## Bi4Ta2O11 (space group P-1)
r2SCAN results
formation enthalpy: -2.10 eV/atom

## YNiAl₅ (space group Cmcm)
r2SCAN results
volume per atom: 18.5 Å³ per atom